Calculated properties

formula, space group, system, functional, remark, result
the Σ59 (553)[1-10] symmetric tilt grain boundary in diamond-cubic Si, -, -, GGA-PBEsol, "from thin grains and few k-points, so it can be tenths of an eV off; the cell has a built-in field; may depend on the cell's size", highest occupied eigenvalue relative to the bulk VBM -0.08 eV; lowest empty level relative to the bulk CBM -0.06 eV
α-Al2O3, R-3c, "Y on Al's site, neutral, 1e20 defects/cm³, averaged over directions", r2SCAN + T-matrix and Boltzmann transport, this method missed its lab check, "κ_lat at 300 K with the defects modeled as pure mass disorder 32.3 W/m·K; κ_L (300 K, defect IFC perturbation only) 31.4 W/m·K"
"TiN(100) (bare) vs. a-Si3N4 (NH2: 4.3 nm⁻², NH: 4.3 nm⁻²)", -, "initial uptake of tricarbonyl(trimethylenemethane)ruthenium after the inhibitor methanethiol (100 Pa; a full layer wherever it stays), at 10 Pa precursor", transition-state theory on r2SCAN+rVV10 (no better than guessing on published processes), "this method missed its lab check on sticking probabilities; first steps on ideal surfaces, not a film's selectivity; one patch of a glass that a learned potential made; the limits are for a further step that takes 1 s or no time; the slab has a lower form; this approach missed its lab check on selectivity; uptake on TiN(100) is rough", "lower limit of log10(uptake rate on TiN(100) / uptake rate on Si3N4) at 150 °C -14.3; lower limit of log10(uptake rate on TiN(100) / uptake rate on Si3N4) at 250 °C -11.9; lower limit of log10(uptake rate on TiN(100) / uptake rate on Si3N4) at 350 °C -10.3; log10 of the TiN(100)/Si3N4 uptake rate ratio, upper limit, at 150 °C -6.7; log10 of the TiN(100)/Si3N4 uptake rate ratio, upper limit, at 250 °C -4.0; log10 of the TiN(100)/Si3N4 uptake rate ratio, upper limit, at 350 °C -3.7"
polar orthorhombic (Pca21) HfO2 with Mg on 3.12% of the cation sites and compensating vacancies on 1.56% of the O sites, -, "clamped to the polar phase's (111) plane at -1% biaxial strain, in its own lowest orientation, one quasi-random Hf31MgO63 cell", LDA, not checked against measurements, minimum pseudocubic lattice parameter 4.964 angstrom; median of the three pseudocubic lattice parameters 4.990 angstrom; longest cell edge in the pseudocubic setting 5.153 angstrom